N at the [1-100](11-24) STGB in hcp Ru (tilt axis [1-100], boundary plane (11-24)), solute in its most stable interstitial site, area per solute 0.65 nm² / r²SCAN (remark: this method missed its lab check) / ΔE_seg from a bulk Ru interstitial site (negative = attractive) -1.81 eV
interfacial B at coincident Ru(0001)/TaN(0001) (WC type, N-terminated), one solute per 1.01 nm² of interface, lattice-matched at 16:13 surface cells with a 13.9° twist, mismatch strain of 2.2% and 2.2% taken up by TaN / RPBE (remark: not checked against measurements; an idealized interface, with no sites tried inside the TaN) / energy change on moving the solute from an interstitial site in bulk Ru to the most stable segregation site -0.62 eV